Simulation summary

HSE06 on r2SCAN geometries predicts that a Ga atom (bonded to 4 O at 1.81 to 1.91 Å) in amorphous In-Ga-Zn-O (In:Ga:Zn = 3:1:1) (defect-free, quenched sample 3) (remark: such values missed their lab check; a learned potential made the glass) has a quadrupole coupling C_Q of ⁷¹Ga of 17.4 MHz. B2GP-PLYP-D3(BJ)//ωB97X-D3(BJ) predicts that gaseous Fe(CO)3(CNMe) (name: tricarbonyl(methyl isocyanide)iron) (remark: not checked against measurements; a ground state's spin is unsure; spin-contaminated) has a vertical ionization energy of 6.93 eV, an adiabatic ionization energy of 6.20 eV, a vertical electron affinity of 0.20 eV and an adiabatic electron affinity of 1.60 eV.